First-principles data

## Ba2SrHfTi2O9 (Cmmm)
MACE-MPA-0 (machine-learned potential) results
formation enthalpy: -3.33 eV atom⁻¹